Formula & Space group & Case & Method & Phonon thermal conductivity [W/m·K] & Isotopically pure κ$_{ph}$ [W/m·K] & Polycrystalline lattice thermal conductivity (100 nm grain size) [W/m·K] & Thermal diffusivity of the lattice [mm²/s] & Isochoric volumetric heat capacity [MJ/(m³ K)] & Anharmonic linewidth/frequency (heat-capacity-weighted, %) \\
\hline
monoclinic Al$_{2}$Sr$_{2}$SiO$_{7}$ & P2$_{1}$ & at a temperature of 300 K & r2SCAN & 4.0 & 4.0 & 2.6 & 1.9 & 2.14 & 1.7 \\
orthorhombic VSr$_{2}$O$_{4}$Cl & Pbcm & at a temperature of 600 K & r2SCAN & 1.3 & 1.3 & 1.2 & 0.58 & 2.18 & 5.6 \\